DFT results

When substitutional tin on the zirconium site in ZrTa2NbN4 (P4mm) (1 in 4) is calculated with PBEsol, the substitution energy E_sub is 6.5 eV.
When a neutral P vacancy (site 2 of 2) in Y8P3S4 (C2/m) (30-atom cell, from the pure elements) is calculated with HSE06 (remark: doubtful: it includes the strain energy of another functional's geometry), the E_f is 4.0 eV.
When substitutional sulfur on the carbon site (next to 6 Ti) in HfTi4C2N3 (R3m) (1 in 8) is calculated with r²SCAN+SOC, the density of states within about 0.4 eV of the Fermi energy is 0.335 states/eV per atom.
We ran PBEsol+D3 on Ca2Au2Zn (1 0 0) (P4/mbm) (3.7 Å film) (remark: doubtful) and found that its density of states within about 0.2 eV of the Fermi energy is 0.533 states/eV per atom.
When neutral antisite calcium on the magnesium sublattice in Ca2MgAu (P4/mmm) (32-atom cell) is calculated with LDA, the density of states within about 0.4 eV of the Fermi energy is 0.718 states/eV per atom.
When Co2RuNiCu3 (Fmm2) is calculated with r2SCAN, the density of states within about 0.4 eV of the Fermi energy is 0.842 states/eV per atom, the spin polarization near the Fermi level is -37.72 % and the maximum atom-resolved spin moment is 2.024 μB.
When BaCu2O2 (I41/amd) is calculated with PBEsol, the formation enthalpy is -1.3 eV/atom.
When Fr2MoOCl5 (I4mm) is calculated with HSE06, the calculated largest gap near EF is 2.691 eV, the calculated HOMO-LUMO gap is 2.691 eV and the maximum atom-resolved spin moment is 0.499 μB.
When neutral interstitial rhodium in Ca2TiRh4As3 (P-4m2) (30-atom cell) is calculated with r2SCAN, the density of states within about 0.4 eV of the Fermi energy is 0.535 states/eV per atom.
When substitutional copper on the manganese site in MnIr3 (P-6m2) (1 in 9) is calculated with r2SCAN, the density of states within about 0.4 eV of the Fermi energy is 0.981 states/eV per atom.
When a film, in (100) orientation, of Ta2WMo6 (about 12 Å thick (on the ordered crystal's own axes), with Ti for the outermost Mo) is calculated with PBEsol, the mean distance to the closest neighbouring atom is 2.641 Å, the thickness excluding van der Waals radii is 11.15 Å and the minimum distance d_min from a substitution site to any atom in the rest of the slab is 2.607 Å.
When PtCuBi2 (P-3m1) is calculated with r2SCAN, the density of states within about 0.4 eV of the Fermi energy is 0.394 states/eV per atom.